formula & symmetry & case & functional & remark & electron affinity [eV] \\
\hline
MoSSe & R3m & sheet, 1 layer & r2SCAN+D3(BJ)+SOC & doubtful & 4.57 \\
LiAuS2 & C2/m, No. 12 & (110) facet, 12.6 Å thick & PBEsol & - & 5.17 \\
Tl2MnSnTe4 & I-42m, No. 121 & (100) facet, 4.2 Å thick & HISS & not the ground state & 4.36 \\
CsTlCu2Cl4 & I222, No. 23 & (100) facet, 14.7 Å thick & r2SCAN+D3(BJ)-ATM & - & 2.69 \\
WMoS3Se & P2/m, No. 10 & sheet, 2-layer slab & rVV10 & - & 4.58 \\
BaGaAlTe4 & - & (100) film, film thickness ~8 Å, plane indexed on the ordered lattice, Se replacing the outermost Te atoms & LDA & - & 3.76 \\
In2Ga2STe3 & R3m, No. 160 & (11-20) facet, 6.2 Å thick & HSE06 & - & 4.13 \\
SiGe & C2, No. 5 & (100) facet, hydrogen-terminated film, 7.9 Å thick & MS-PBEl & - & 3.09 \\